Computed values

formula, space group, functional, result
tetragonal Pd2CuAg(103) slab, P4/mmm, r2SCAN+rVV10, work function 4.9 eV
NaInTe2, R-3m, HSE06 hybrid DFT, calculated least direct gap 0.88 eV; calculated band gap with spin-orbit coupling 0.35 eV